Calculated properties

12R-PbI2 (space group R-3m)
functional: rVV10
lowest Γ-point phonon frequency excluding acoustic modes (imaginary reported as negative): 18.08 cm^-1

orthorhombic Al₂B₂N₃As (space group Pmm2, #25)
functional: PET-OMat-S (machine-learned potential)
lowest Γ-point phonon frequency excluding acoustic modes (imaginary reported as negative): -186.6 cm^-1

tetragonal Ba₂RuNbO₆ (space group P4/mmm, #123)
functional: MACE-MPA-0 (machine-learned potential)
lowest Γ-point phonon frequency excluding acoustic modes (imaginary reported as negative): 87.15 cm^-1

rock-salt ZrN (space group Fm-3m), +3% uniaxial strain along [111]
functional: PET-OMat-S (machine-learned potential)
lowest Γ-point phonon frequency excluding acoustic modes (imaginary reported as negative): 449.7 cm^-1

zircon-type lutetium vanadate
functional: DFT (PBEsol)
lowest Γ-point phonon frequency excluding acoustic modes (imaginary reported as negative): 89.89 cm^-1
mean high-frequency relative permittivity: 4.505
isotropically averaged refractive index n(λ → ∞): 2.122
birefringence n∥ − n⊥ relative to the optic axis: 0.196

Al2O3 (space group R3m), -1.2% uniaxial strain along [0001]
functional: rigid-ion Morse (force field)
lowest Γ-point phonon frequency excluding acoustic modes (imaginary reported as negative): 218.0 cm^-1

C15 TaV₂ (space group Fd3̄m, #227)
functional: PET-OMAD-S (machine-learned potential)
lowest Γ-point phonon frequency excluding acoustic modes (imaginary reported as negative): 139.3 cm^-1

orthorhombic ordered W₀.₅Mo₀.₅ (space group Cmme, #67), (001) biaxial strain, ε = -1.6%
functional: DFT (PBEsol)
lowest Γ-point phonon frequency excluding acoustic modes (imaginary reported as negative): 102.1 cm^-1

monoclinic Sb₂RuFeO₆ (space group C2/m, #12)
functional: MACE-MPA-0 (machine-learned potential)
lowest Γ-point phonon frequency excluding acoustic modes (imaginary reported as negative): -286.9 cm^-1

Li2MnN2 (space group P-3m1), +1.5% uniaxial strain along [1-100], other dimensions held
functional: r2SCAN meta-GGA
lowest Γ-point phonon frequency excluding acoustic modes (imaginary reported as negative): 311.4 cm^-1

ilmenite-type lithium metaniobate (space group R3̄, #148), (0001) biaxial strain, ε = -2.4%
functional: PET-OMat-S (machine-learned potential)
lowest Γ-point phonon frequency excluding acoustic modes (imaginary reported as negative): 165.3 cm^-1

BaAl2HfO6 (space group P4/mmm), at 20 GPa
functional: PET-MAD-S 1.6 (machine-learned potential)
lowest Γ-point phonon frequency excluding acoustic modes (imaginary reported as negative): -217.3 cm^-1